r2SCAN+D3(BJ) run on ordered Ba0.5Sr0.5O (P4/mmm, No. 123) finished: ⟨ε_∞⟩ = 3.721, direction-averaged n(0) = 1.929, birefringence Δn (n_e − n_o) = -0.001